DFT results

Within the RPA on a reaction (on r²SCAN's orbitals), CuSnZr [Pnma, no. 62] is found to have an energy released on reaction with solid S (RPA) of 2.35 eV per S atom.

Within the RPA on a reaction (on r²SCAN's orbitals), CuGaHf [P63/mmc, no. 194] is found to have an energy released on reaction with solid S (RPA) of 2.53 eV per S atom.

YCuPb [P63mc] was studied in the RPA on a reaction (on r²SCAN's orbitals), where its energy released on reaction with solid S (RPA) equals 2.98 eV per S atom.

Cu7Si [Fm-3m, no. 225] was studied in the RPA on a reaction (on r²SCAN's orbitals), where its energy released on reaction with solid S (RPA) equals 1.05 eV per S atom.

Fe2Ge2Y [I4/mmm, no. 139] was studied in the RPA on a reaction (on r²SCAN's orbitals), where its energy released on reaction with solid S (RPA) equals 2.31 eV per S atom.

Co8Fe [I4/mmm, no. 139] was studied in the RPA on a reaction (on r²SCAN's orbitals), where its energy released on reaction with solid S (RPA) equals 0.99 eV per S atom.

CuNbSi [P4/nmm, no. 129] was studied in the RPA on a reaction (on r²SCAN's orbitals, with some energies from r²SCAN) (remark: with the correction of another form of a product), where its energy released on reaction with solid S (RPA) equals 1.39 eV per S atom.

AlCuY [P-62m, no. 189] was studied in the RPA on a reaction (on r²SCAN's orbitals), where its energy released on reaction with solid S (RPA) equals 3.74 eV per S atom.

Within the RPA on a reaction (on r²SCAN's orbitals, with some energies from r²SCAN), Cu5Pd3 [Cmmm, no. 65] (remark: with the correction of another form of a product) is found to have an energy released on reaction with solid S (RPA) of 0.67 eV per S atom.